First-principles data

RuCoZr2Si8 (P2/m) (at 2.5 GPa) was studied in PBEsol, where its density of states within about 0.4 eV of the Fermi energy equals 0.353 states/eV per atom.

ZrCo6Ge6 (P6/mmm) (+3% biaxial strain in the (0001) plane) was studied in r²SCAN, where its density of states within about 0.4 eV of the Fermi energy equals 0.643 states/eV per atom.

Mo7CrN8 (Cm) (-1.5% biaxial strain in the (001) plane) was studied in PBE, where its density of states within about 0.4 eV of the Fermi energy equals 0.454 states/eV per atom, its E_strain equals 7.611 meV atom⁻¹ and its average of the two in-plane principal stresses (tension taken as positive) equals -8.585 GPa.

Ni3Sb2PBr (C2) was studied in LDA, where its density of states within about 0.4 eV of the Fermi energy equals 0.530 states/eV per atom.

MgCuW2O8 (P2) was studied in PBEsol, where its density of states within about 0.4 eV of the Fermi energy equals 0.221 states/eV per atom, its spin polarization near the Fermi level equals -80.29 % and its highest spin magnetic moment among all atomic sites equals 0.621 Bohr magnetons.

ZrRuP (Pnma) (+1% uniaxial strain along [001]) was studied in PBEsol, where its density of states within about 0.4 eV of the Fermi energy equals 0.562 states/eV per atom, its E_strain equals 1.411 meV atom⁻¹ and its applied uniaxial stress (σ > 0 for tension) equals 2.861 GPa.

Within PBE, Ta4WMoC6 (P3m1) is found to have a density of states within about 0.4 eV of the Fermi energy of 0.397 states/eV per atom.

Within PBE, ordered Hf0.125Ti0.875Si (Pm) (-3% biaxial strain in the (001) plane) is found to have a density of states within about 0.4 eV of the Fermi energy of 0.401 states/eV per atom.

CuO (R-3m) (on the lattice of NiO) was studied in LDA, where its density of states within about 0.4 eV of the Fermi energy equals 0.639 states/eV per atom.

Within PBE, HfZrTi2Cr8 (P3m1) is found to have a density of states within about 0.4 eV of the Fermi energy of 0.847 states/eV per atom.

Within r²SCAN+rVV10, ZrTi2TaSi8 (C222) is found to have a density of states within about 0.4 eV of the Fermi energy of 0.265 states/eV per atom.

Hf2TiWSi8 (C222) (+2.25% shear strain between [001] and [100]) was studied in r²SCAN, where its density of states within about 0.4 eV of the Fermi energy equals 0.285 states/eV per atom.

Within LDA, PbSi5Ge4C2 (Cm) (+1% biaxial strain in the (001) plane) is found to have a density of states within about 0.4 eV of the Fermi energy of 0.116 states/eV per atom.

Within RPBE, Nb3VSe6 (P6322) is found to have a density of states within about 0.4 eV of the Fermi energy of 0.195 states/eV per atom, a spin polarization near the Fermi level of 62.33 % and a highest spin magnetic moment among all atomic sites of 1.732 Bohr magnetons.

Within PBEsol, V2Nb3Ta2C7 (R3m) (-3% uniaxial strain along [0001]) is found to have a density of states within about 0.4 eV of the Fermi energy of 0.402 states/eV per atom, an E_strain of 12.37 meV atom⁻¹ and an applied uniaxial stress (σ > 0 for tension) of -13.00 GPa.

Pt2TiCu9 (P4/mmm) was studied in PW91, where its density of states within about 0.4 eV of the Fermi energy equals 0.609 states/eV per atom.

Within PBEsol, Cu6SeS5 (Cm) (-1.6% biaxial strain in the (010) plane) is found to have a density of states within about 0.4 eV of the Fermi energy of 0.361 states/eV per atom and an E_strain of 4.426 meV atom⁻¹.

Within PBE, Ti3Pd4NiSi8 (Pm) (-1.5% uniaxial strain along [100], other dimensions held) is found to have a density of states within about 0.4 eV of the Fermi energy of 0.426 states/eV per atom, an E_strain of 2.765 meV atom⁻¹ and an applied uniaxial stress (σ > 0 for tension) of -3.929 GPa.

Within PBEsol, Hf3TiNb2N6 (C2/m) is found to have a density of states within about 0.4 eV of the Fermi energy of 0.358 states/eV per atom.

Within PBEsol, Sr4Bi3 (I-43d) (remark: doubtful) is found to have a density of states within about 0.4 eV of the Fermi energy of 0.561 states/eV per atom.

W5Mo2N7 (P-6m2) (-2% uniaxial strain along [0001]) was studied in r²SCAN, where its density of states within about 0.4 eV of the Fermi energy equals 0.506 states/eV per atom, its E_strain equals 6.753 meV atom⁻¹ and its applied uniaxial stress (σ > 0 for tension) equals -10.82 GPa.

Within MS2, TaHf7Si8 (Pmmm) is found to have a density of states within about 0.4 eV of the Fermi energy of 0.485 states/eV per atom.

Within LDA, GaScBAs3 (P63mc) is found to have a density of states within about 0.4 eV of the Fermi energy of 0.471 states/eV per atom.

Within r²SCAN, disodium peroxide (Pm-3m) is found to have a density of states within about 0.4 eV of the Fermi energy of 1.098 states/eV per atom and a relative energy E_rel (reference: P-62m structure) of 546.1 meV atom⁻¹.